Computed values

CdI2-type HfS2, substitutional Se on the S site (Se_{S})
functional: HSE06
distance from the Se atom to its nearest neighbour, Hf (charge 0): 2.65 Å
displacement of the Se atom from the lattice site (charge 0): 0.14 Å